When intermetallic Pd8Zn (I4/mmm) is calculated with GFN1-xTB (tight binding), the c44 is 29.30 GPa, the VRH Poisson's ratio is 0.429, the polycrystalline longitudinal sound velocity is 3.672 km s⁻¹, the polycrystalline transverse sound velocity is 1.295 km s⁻¹ and the Θ_D (elastic) is 174.9 K. When intermetallic Ru4CoAl5 (P4/mmm) is calculated with PET-OMat-S (machine-learned potential), the c44 is 121.2 GPa, the VRH Poisson's ratio is 0.280, the polycrystalline longitudinal sound velocity is 6.517 km s⁻¹, the polycrystalline transverse sound velocity is 3.605 km s⁻¹ and the Θ_D (elastic) is 505.7 K. When the palladium gold gallium phosphide Pd4AuGaP (P4/mmm) is calculated with PET-OMat-S (machine-learned potential), the c44 is 44.73 GPa, the VRH Poisson's ratio is 0.352, the polycrystalline longitudinal sound velocity is 4.437 km s⁻¹, the polycrystalline transverse sound velocity is 2.122 km s⁻¹ and the Θ_D (elastic) is 284.4 K. When Nb2Ti2C3 (R3m) is calculated with PET-OMAD-S (machine-learned potential), the c44 is 53.58 GPa, the VRH Poisson's ratio is 0.325, the polycrystalline longitudinal sound velocity is 7.160 km s⁻¹, the polycrystalline transverse sound velocity is 3.648 km s⁻¹ and the Θ_D (elastic) is 535.0 K. We ran MACE-MPA-0 (machine-learned potential) on intermetallic Sc3Au2Zn (P4/mmm) and found that its c44 is 49.60 GPa, its VRH Poisson's ratio is 0.278, its polycrystalline longitudinal sound velocity is 3.924 km s⁻¹, its polycrystalline transverse sound velocity is 2.176 km s⁻¹ and its Θ_D (elastic) is 268.5 K. When Sc2InO (R-3m) is calculated with SevenNet-0 (machine-learned potential) (remark: doubtful: it relaxed to a cell whose proportions differ from the given one's by over 8%), the c44 is 39.69 GPa, the VRH Poisson's ratio is 0.384, the polycrystalline longitudinal sound velocity is 5.103 km s⁻¹, the polycrystalline transverse sound velocity is 2.218 km s⁻¹ and the Θ_D (elastic) is 291.6 K. When intermetallic Hf4PtCu (P4/mmm) is calculated with SevenNet-0 (machine-learned potential), the c44 is 26.79 GPa, the VRH Poisson's ratio is 0.412, the polycrystalline longitudinal sound velocity is 3.507 km s⁻¹, the polycrystalline transverse sound velocity is 1.354 km s⁻¹ and the Θ_D (elastic) is 170.2 K. When corundum iridium(III) oxide is calculated with MACE-MPA-0 (machine-learned potential), the c44 is 63.89 GPa, the VRH Poisson's ratio is 0.431, the polycrystalline longitudinal sound velocity is 5.040 km s⁻¹, the polycrystalline transverse sound velocity is 1.750 km s⁻¹ and the Θ_D (elastic) is 262.3 K. We ran MACE-MPA-0 (machine-learned potential) on intermetallic MnCo4 (I4/m) and found that its c44 is 129.0 GPa, its highest Γ-point phonon frequency of the simulation cell is 201.0 cm-1, its VRH Poisson's ratio is 0.256, its polycrystalline longitudinal sound velocity is 5.407 km s⁻¹, its polycrystalline transverse sound velocity is 3.099 km s⁻¹ and its Θ_D (elastic) is 458.2 K. When the calcium hafnium nitride CaHfN2 (P4/nmm) is calculated with PET-OMat-S (machine-learned potential), the c44 is 33.50 GPa and the VRH Poisson's ratio is 0.381. When cesium dichlorobromide (P6_3/mmc) is calculated with DFT (LDA), the c44 is -1.11 GPa. We ran MACE-MPA-0+D3(BJ) (machine-learned potential) on CdAlSbS (R3m) and found that its c44 is 15.61 GPa, its VRH Poisson's ratio is 0.361, its polycrystalline longitudinal sound velocity is 4.058 km s⁻¹, its polycrystalline transverse sound velocity is 1.894 km s⁻¹ and its Θ_D (elastic) is 212.3 K.